Computed values

PBEsol gives a freestanding sheet of Bi$_4$S$_3$Te$_3$ a lattice parameter along the a axis of 4.156 Å, a length of lattice vector b of 7.123 Å, an average nearest-neighbor distance ⟨d$_{NN}$⟩ of 2.840 Å and a distance between the outermost atomic planes of 7.780 Å.